Simulation summary

GeIr$_2$Zr in Cmcm | DFT-r2SCAN | average atomic basin volume of iridium from Bader analysis 19.8 Å^3 | average atomic basin volume of zirconium from Bader analysis 12.7 Å^3 | average atomic basin volume of germanium from Bader analysis 12.6 Å^3
GaSbY$_4$ in C2/c | DFT-r2SCAN | average atomic basin volume of yttrium from Bader analysis 23.2 Å^3 | average atomic basin volume of gallium from Bader analysis 34.1 Å^3 | average atomic basin volume of antimony from Bader analysis 44.5 Å^3
AuGa$_4$Y$_5$ in P4/mmm | DFT-r2SCAN | average atomic basin volume of yttrium from Bader analysis 16.9 Å^3 | average atomic basin volume of gold from Bader analysis 30.6 Å^3 | average atomic basin volume of gallium from Bader analysis 28.2 Å^3
Ti5Si in Cmmm | DFT-r2SCAN | average atomic basin volume of titanium from Bader analysis 14.9 Å^3 | average atomic basin volume of silicon from Bader analysis 23.1 Å^3
Se$_4$SnZr in Cmc2$_1$ | r2SCAN+rVV10 | average atomic basin volume of zirconium from Bader analysis 13.5 Å^3 | average atomic basin volume of tin from Bader analysis 22.1 Å^3 | average atomic basin volume of selenium from Bader analysis 30.9 Å^3
CeLi$_8$S$_6$ in R$\bar{3}$ | DFT-r2SCAN | average atomic basin volume of lithium from Bader analysis 3.6 Å^3 | average atomic basin volume of cerium from Bader analysis 18.0 Å^3 | average atomic basin volume of sulfur from Bader analysis 35.7 Å^3
Ba2La3Si3O12F in P63/m | DFT-r2SCAN | average atomic basin volume of barium from Bader analysis 22.7 Å^3 | average atomic basin volume of lanthanum from Bader analysis 18.8 Å^3 | average atomic basin volume of silicon from Bader analysis 2.8 Å^3 | average atomic basin volume of oxygen from Bader analysis 15.7 Å^3 | average atomic basin volume of fluorine from Bader analysis 17.0 Å^3
O$_4$SeTe in Cc | DFT-r2SCAN | average atomic basin volume of tellurium from Bader analysis 16.4 Å^3 | average atomic basin volume of selenium from Bader analysis 16.1 Å^3 | average atomic basin volume of oxygen from Bader analysis 15.5 Å^3
monoclinic KZnUTe₃ in P2₁/m | r2SCAN+rVV10 | average atomic basin volume of potassium from Bader analysis 22.4 Å^3 | average atomic basin volume of zinc from Bader analysis 16.2 Å^3 | average atomic basin volume of uranium from Bader analysis 24.1 Å^3 | average atomic basin volume of tellurium from Bader analysis 46.9 Å^3
Cl$_5$CuHgRb$_2$ in Cmc2$_1$ | r2SCAN+rVV10 | average atomic basin volume of rubidium from Bader analysis 26.6 Å^3 | average atomic basin volume of copper from Bader analysis 15.7 Å^3 | average atomic basin volume of mercury from Bader analysis 20.4 Å^3 | average atomic basin volume of chlorine from Bader analysis 31.2 Å^3
CuMgRh in Imma | DFT-r2SCAN | average atomic basin volume of magnesium from Bader analysis 6.0 Å^3 | average atomic basin volume of rhodium from Bader analysis 23.6 Å^3 | average atomic basin volume of copper from Bader analysis 14.9 Å^3
Pd$_3$PtV$_2$ in Pmm2 | DFT-r2SCAN | average atomic basin volume of vanadium from Bader analysis 10.1 Å^3 | average atomic basin volume of palladium from Bader analysis 16.1 Å^3 | average atomic basin volume of platinum from Bader analysis 18.1 Å^3
AlAs$_2$K$_3$ in P$\bar{1}$ | r2SCAN+rVV10 | average atomic basin volume of potassium from Bader analysis 24.1 Å^3 | average atomic basin volume of aluminum from Bader analysis 10.2 Å^3 | average atomic basin volume of arsenic from Bader analysis 51.4 Å^3
LaAuGa2Al in Imm2 | DFT-r2SCAN | average atomic basin volume of lanthanum from Bader analysis 22.7 Å^3 | average atomic basin volume of gold from Bader analysis 29.6 Å^3 | average atomic basin volume of gallium from Bader analysis 19.5 Å^3 | average atomic basin volume of aluminum from Bader analysis 11.4 Å^3
CsNaTiO3 in Cmcm | DFT-r2SCAN | average atomic basin volume of cesium from Bader analysis 31.0 Å^3 | average atomic basin volume of sodium from Bader analysis 8.4 Å^3 | average atomic basin volume of titanium from Bader analysis 7.6 Å^3 | average atomic basin volume of oxygen from Bader analysis 15.9 Å^3
HoPdIn in P-62m | DFT-r2SCAN | average atomic basin volume of holmium from Bader analysis 16.8 Å^3 | average atomic basin volume of palladium from Bader analysis 24.3 Å^3 | average atomic basin volume of indium from Bader analysis 23.0 Å^3
Au$_5$Cu$_2$Pd$_5$ in C2/m | DFT-r2SCAN | average atomic basin volume of palladium from Bader analysis 15.2 Å^3 | average atomic basin volume of copper from Bader analysis 11.3 Å^3 | average atomic basin volume of gold from Bader analysis 17.4 Å^3
BaCu$_2$S$_2$ in Fddd | DFT-r2SCAN | average atomic basin volume of barium from Bader analysis 26.1 Å^3 | average atomic basin volume of copper from Bader analysis 13.4 Å^3 | average atomic basin volume of sulfur from Bader analysis 23.6 Å^3
C$_{18}$H$_{24}$CuN$_6$O$_{10}$ in P$\bar{1}$ | r2SCAN+rVV10 | average atomic basin volume of nitrogen from Bader analysis 12.1 Å^3 | average atomic basin volume of hydrogen from Bader analysis 3.6 Å^3 | average atomic basin volume of copper from Bader analysis 9.4 Å^3 | average atomic basin volume of carbon from Bader analysis 8.9 Å^3 | average atomic basin volume of oxygen from Bader analysis 17.1 Å^3
CsRbS$_3$V in C2/m | r2SCAN+rVV10 | average atomic basin volume of cesium from Bader analysis 38.5 Å^3 | average atomic basin volume of rubidium from Bader analysis 28.4 Å^3 | average atomic basin volume of vanadium from Bader analysis 10.4 Å^3 | average atomic basin volume of sulfur from Bader analysis 36.0 Å^3
ClHHgO$_4$ in Pbcm | r2SCAN+rVV10 | average atomic basin volume of mercury from Bader analysis 19.7 Å^3 | average atomic basin volume of hydrogen from Bader analysis 1.6 Å^3 | average atomic basin volume of chlorine from Bader analysis 11.5 Å^3 | average atomic basin volume of oxygen from Bader analysis 15.2 Å^3
Fe6AlGe in P4/mmm | DFT-r2SCAN | average atomic basin volume of iron from Bader analysis 12.5 Å^3 | average atomic basin volume of aluminum from Bader analysis 7.1 Å^3 | average atomic basin volume of germanium from Bader analysis 14.7 Å^3
AgIn17Ga11 in Cm | DFT-r2SCAN | average atomic basin volume of silver from Bader analysis 21.1 Å^3 | average atomic basin volume of indium from Bader analysis 25.1 Å^3 | average atomic basin volume of gallium from Bader analysis 20.7 Å^3
C$_{20}$H$_{25}$NO$_4$ in P1 | r2SCAN+rVV10 | average atomic basin volume of carbon from Bader analysis 8.9 Å^3 | average atomic basin volume of hydrogen from Bader analysis 6.8 Å^3 | average atomic basin volume of oxygen from Bader analysis 15.7 Å^3 | average atomic basin volume of nitrogen from Bader analysis 10.6 Å^3
C$_{26}$H$_{22}$N$_4$O$_4$ in P$\bar{1}$ | r2SCAN+rVV10 | average atomic basin volume of carbon from Bader analysis 10.2 Å^3 | average atomic basin volume of hydrogen from Bader analysis 6.0 Å^3 | average atomic basin volume of oxygen from Bader analysis 18.0 Å^3 | average atomic basin volume of nitrogen from Bader analysis 14.4 Å^3
In$_3$La$_2$Zn$_2$ in Cmcm | DFT-r2SCAN | average atomic basin volume of lanthanum from Bader analysis 25.2 Å^3 | average atomic basin volume of zinc from Bader analysis 20.2 Å^3 | average atomic basin volume of indium from Bader analysis 29.6 Å^3
CoNi$_5$Te$_{12}$ in C2/m | r2SCAN+rVV10 | average atomic basin volume of nickel from Bader analysis 12.3 Å^3 | average atomic basin volume of cobalt from Bader analysis 12.1 Å^3 | average atomic basin volume of tellurium from Bader analysis 28.8 Å^3
NRh$_2$Ta$_4$ in Fd$\bar{3}$m | DFT-r2SCAN | average atomic basin volume of tantalum from Bader analysis 14.1 Å^3 | average atomic basin volume of rhodium from Bader analysis 18.6 Å^3 | average atomic basin volume of nitrogen from Bader analysis 10.3 Å^3
Pd8GeSb2 in Immm | DFT-r2SCAN | average atomic basin volume of palladium from Bader analysis 16.7 Å^3 | average atomic basin volume of germanium from Bader analysis 13.5 Å^3 | average atomic basin volume of antimony from Bader analysis 17.3 Å^3
Hf3CoPd2Al3 in P-62m | DFT-r2SCAN | average atomic basin volume of hafnium from Bader analysis 14.2 Å^3 | average atomic basin volume of cobalt from Bader analysis 25.0 Å^3 | average atomic basin volume of palladium from Bader analysis 25.8 Å^3 | average atomic basin volume of aluminum from Bader analysis 10.1 Å^3
Eu2GeB2O8 in Pbcn | DFT-r2SCAN | average atomic basin volume of europium from Bader analysis 14.8 Å^3 | average atomic basin volume of germanium from Bader analysis 7.6 Å^3 | average atomic basin volume of boron from Bader analysis 1.2 Å^3 | average atomic basin volume of oxygen from Bader analysis 12.8 Å^3
Al$_3$Mn$_4$W in P4/mmm | DFT-r2SCAN | average atomic basin volume of tungsten from Bader analysis 15.1 Å^3 | average atomic basin volume of manganese from Bader analysis 15.4 Å^3 | average atomic basin volume of aluminum from Bader analysis 9.7 Å^3